barium strontium hafnium oxide (BaSrHf2O6) (space group I-42m) | LDA+U (remark: doubtful) | hole mass (harmonic mean over directions) 1.855 m_e
trigonal Mg$_3$Bi$_2$ (11$\bar{2}$0), film 9.4 angstroms in thickness | hybrid DFT (HSE06) | electron affinity 3.86 eV
NbWS$_2$Se$_2$ (space group Cm) | r²SCAN+rVV10 | density of states within about 0.2 eV of the Fermi level 0.483 states/eV per atom
Ga$_2$NP (11$\bar{2}$0) (space group R3m), film 3.6 angstroms in thickness | DFT-PBE | electron affinity 3.42 eV
SnSe2, sheet, under +0.5% of biaxial strain in its plane | DFT-PBEsol | ionization energy 6.13 eV
PbSi$_4$CGe$_4$ (space group Imm2), Sb at the Ge position (SbGe) (site 1 of 4), 12.5% Sb substitution | DFT (r2SCAN) | lattice constant a 3.652 Å | lattice constant b 3.930 Å | lattice constant c 30.20 Å | mean distance from the doped site to its 2 nearest neighbours 2.582 Å | change in volume per atom 4.889 %
CaIn$_2$ (space group P6$_3$/mmc), Ga at the In position (GaIn), doped with 25% gallium and biaxially strained by -2.4% in the (0001) plane | DFT (LDA) | density of states within about 0.4 eV of the Fermi level 0.180 states/eV per atom
LaPtIn (space group P-62m), (10-10) surface, 19.8 Å film | DFT-PBEsol | work function 2.95 eV
PdSeO3 (space group P21/m), sheet, 2 layers | DFT (LDA) | ionization energy 5.42 eV
Y$_2$Sc$_2$Si$_2$O$_9$F (space group P1), pair in the middle configuration | revPBE | net spin moment of the cell 2.001 μB | largest spin moment on one atom 0.598 μB
wurtzite HgS (space group P63mc), (11-20) surface, 4.2 Å film | DFT-PBE | electron affinity 4.09 eV
RuAl2 (space group I4/mmm), (110) surface, 4.5 Å film | DFT (LDA) | work function 4.56 eV
Cd$_4$MgZn$_3$Te$_8$ (space group I$\bar{4}$m2) | DFT (r2SCAN) | hole mass (harmonic mean over directions) 0.243 m_e
CaH2O2 (space group P-3m1), N substituting for O, 1 in 12 | PBE+D2 | calculated widest gap near the Fermi level 3.238 eV | calculated gap between filled and empty levels 0.000 eV
Na$_2$LiF$_3$ (space group P$\bar{3}$m1) | DFT-PBE | lattice constant a 3.170 Å | lattice constant c 7.842 Å
NiCu (space group P-6m2), (11-20) surface, 4.9 Å film | DFT-PBEsol | work function 4.60 eV
InGaS$_2$ (space group R3m), 2D sheet, 3-layer | revPBE+D3(BJ) (remark: doubtful) | ionization energy 6.08 eV
La$_2$Cl$_3$I$_3$ (space group Amm2), neutral La self-interstitial (La$_{\mathrm{i}}$), periodic cell with 24 atoms | DFT (LDA) | largest shift of a host atom 0.733 Å
InGa$_5$N$_6$ (space group R3), Ni at the Ga position (NiGa) (site 3 of 3), 1 out of 10 | DFT-PBEsol | substitution energy 3.37 eV
Pb$_2$SnS$_3$ (space group P2$_1$/m) | DFT-PBE | volume 26.5 Å³ per atom
GeSiCSn (space group P3m1), neutral Sn vacancy (VSn) (site 1 of 3), 36-atom simulation cell, with respect to the elemental phases | SCAN (remark: doubtful: it includes the strain energy of another functional's geometry) | formation energy 3.92 eV
δ-Pd$_2$Al$_3$, Zn at the Al position (ZnAl) (6-fold site), 1 out of 18 | DFT (r2SCAN) | substitution energy 0.67 eV
ZrSeTe (space group P$\bar{3}$m1) | PBE+D2 | density of states within about 0.2 eV of the Fermi level 0.253 states/eV per atom
CaCd$_3$, slab cut parallel to the (111) plane, with a thickness of about 13 Å | DFT-PBEsol | lattice constant a 6.444 Å | mean distance to the nearest neighbour 3.127 Å | height between the outermost atoms 10.79 Å